DFT results

crystal, case, functional, remark, potential energy relative to the slab at rest and the projectile at infinity [eV]
clean W(100) surface, "one impact of a neutral 8 eV He atom, incident along the normal, on a line that passes 1.45 Å from W at the top and 1.35 Å from W 1.5 Å below the top, slab at 0 K, at the moment of the greatest force on the projectile", PBEsol on r2SCAN geometries, "not checked against measurements; one trajectory, not a mean", 2.93